Computed values

triclinic F18Ge2NNaOTi2 (P-1)
functional: derived from DFT (r2SCAN)
E_g (r2SCAN starting point of G0W0): 3.60 eV

tetragonal GeS2 (P-42c), start: r²SCAN
functional: derived from DFT (r2SCAN)
E_g (r2SCAN starting point of G0W0): 3.09 eV

monoclinic Al2Cd4Li5S12V (C2)
functional: derived from DFT (r2SCAN)
E_g (r2SCAN starting point of G0W0): 1.05 eV

rhombohedral F23H6Li6O3V3Zn (R3), start: r²SCAN
functional: derived from DFT (r2SCAN)
E_g (r2SCAN starting point of G0W0): 3.92 eV